Computed values

Calculations on Cd2P3I [C2/c] with HSE06 yield a formation energy of -0.34 eV atom⁻¹.

With PBEsol, we obtain for neutral interstitial O (O(i)) in In2GaBAs4 [Pmm2] (relative to the pure elements, supercell of 32 atoms) a formation energy E_f of -2.50 eV.

As measured, Rb2Te (phase not stated) has an electron affinity of 0.5 eV. With r²SCAN+D3(BJ)-ATM, we obtain for an α-Rb2Te(010) slab [Pnma] (5.5 Å thin film) an EA of 0.96 eV.

With rev-vdW-DF2, we obtain for MoWCo4Ni2 [Cmmm] a formation energy of -0.06 eV atom⁻¹.